DFT results

When trigonal GaAl2Sb3 [P3m1] ((10-10) in-plane biaxial strain of +1.6%) is calculated with HSE03, the computed band-gap energy is 0.9 eV.
We ran DFT (r2SCAN) on a two-dimensional crystal of WMo3S8 and found that its computed band-gap energy is 1.7 eV.